DFT-LDA gives the (0001) facet of Li3Al2 (space group No. 166) (thickness t = 9.4 Å) a density of electronic states g(E) within roughly 0.2 eV on either side of the Fermi level of 0.444 states/eV per atom.
GGA-PBEsol predicts that Zn4S2SeTe (space group No. 6) has a me* of 0.14 m_e.